Computed values

Li2CaSiO4 (I-42m) by r2SCAN meta-GGA => electron mass (in the ab plane) 0.53 m_e, electron mass (along c) 0.51 m_e
BaEr₂CoO₅ (Immm, no. 71) by r²SCAN+U (remark: 4f levels left out; 4f moments left out) => gap slope with pressure -27.2 meV/GPa, calculated gap slope with log volume 4.05 eV, calculated least direct gap slope with log volume 3.76 eV, log moment slope with log volume 0.06, hydrostatic bulk modulus 149 GPa
Fe4Al3Si (P4/mmm) by r2SCAN meta-GGA => largest spin moment within a sphere 2.56 μB
PbCrVO5 (C2/c) by r²SCAN+U => electron density of states mass 2.1 m_e, effective density of conduction states at 300 K 7.5e+19 per cm³, distance to the next conduction band of its spin 0.43 eV, hole mass 6.8 m_e, hole density of states mass 11 m_e, effective density of valence states at 300 K 8.6e+20 per cm³